First-principles data

When an interstitial Rh in PSG, P/Si = 0.125 (charge +3, Fermi level at mid-gap, mean over cells' lowest sites) is calculated with PBEsol on r²SCAN geometries (remark: not checked against measurements; the glass is a bond-switching model), the solution energy relative to bulk Rh is 9.61 eV and the insertion energy relative to an isolated Rh atom is 2.93 eV.